At the r2SCAN+rVV10 level, Ta$_{2}$LaO$_{6}$ [C2/m, monoclinic] shows a formation energy per atom of -3.27 eV atom⁻¹.

According to r²SCAN, AgSbTeO$_{6}$ [P$\bar{3}$1c, trigonal] has a formation energy per atom of -1.08 eV atom⁻¹.